{"compound": "tetragonal Pd4Ag3", "space_group": "I4/mmm", "method": "PBEsol", "remark": "without LO-TO splitting", "highest Γ-point phonon frequency [cm-1]": 207}
{"compound": "orthorhombic InAlGa2Sb4", "space_group": "Amm2", "method": "LDA", "remark": "without LO-TO splitting", "highest Γ-point phonon frequency [cm-1]": 318}
{"compound": "Cd2HgZnTe4", "space_group": "P3m1", "system": "+4.5% shear strain between [0001] and [11-20]", "method": "r2SCAN", "remark": "without LO-TO splitting", "highest Γ-point phonon frequency [cm-1]": 177}
{"compound": "monoclinic Cu2HgCl2Br2", "space_group": "C2", "method": "GFN1-xTB (tight binding)", "remark": "without LO-TO splitting", "highest Γ-point phonon frequency [cm-1]": 245}
{"compound": "orthorhombic Na4Br2IClF4", "space_group": "Amm2", "method": "PBEsol", "remark": "without LO-TO splitting", "highest Γ-point phonon frequency [cm-1]": 395}
{"compound": "Mg2AlNO2", "space_group": "Cmc21", "method": "r2SCAN+D3(BJ)", "remark": "without LO-TO splitting", "highest Γ-point phonon frequency [cm-1]": 793}
{"compound": "Ge2S3Se", "space_group": "Pm", "system": "-2% biaxial strain in the (100) plane", "method": "rVV10", "remark": "without LO-TO splitting", "highest Γ-point phonon frequency [cm-1]": 351}
{"compound": "cubic Sr2LaFeO6", "space_group": "Fm-3m", "method": "PBEsol", "remark": "not the ground state; without LO-TO splitting", "highest Γ-point phonon frequency [cm-1]": 758}
{"compound": "tetragonal ZrTi2PtO", "space_group": "I4/mcm", "method": "PBEsol", "remark": "without LO-TO splitting", "highest Γ-point phonon frequency [cm-1]": 568}
{"compound": "monoclinic SnBr2", "space_group": "C2/m", "system": "-0.75% axial strain in the [100] direction", "method": "r2SCAN+rVV10", "remark": "without LO-TO splitting", "highest Γ-point phonon frequency [cm-1]": 166}
{"compound": "tetragonal AlB2N2P", "space_group": "I-4m2", "system": "-1.5% axial strain in the [110] direction", "method": "r2SCAN", "remark": "without LO-TO splitting", "highest Γ-point phonon frequency [cm-1]": 964}
{"compound": "trigonal Hg2STe", "space_group": "P3m1", "method": "PBEsol", "remark": "without LO-TO splitting", "highest Γ-point phonon frequency [cm-1]": 264}
{"compound": "tetragonal Zn4Si", "space_group": "I-42m", "system": "cell parameters taken from Au4Si", "method": "PBEsol", "remark": "without LO-TO splitting", "highest Γ-point phonon frequency [cm-1]": 302}
{"compound": "orthorhombic SrAl", "space_group": "Cmcm", "method": "PBEsol", "remark": "without LO-TO splitting", "highest Γ-point phonon frequency [cm-1]": 309}
{"compound": "RbZn4P2Bi", "space_group": "R-3m", "method": "PBEsol", "remark": "without LO-TO splitting", "highest Γ-point phonon frequency [cm-1]": 310}
{"compound": "orthorhombic Tl2H2I3Br", "space_group": "Fmm2", "system": "under biaxial strain of +0.5% in the (001) plane", "method": "PET-MAD-S 1.6 (machine-learned potential)", "remark": "without LO-TO splitting", "highest Γ-point phonon frequency [cm-1]": 1302}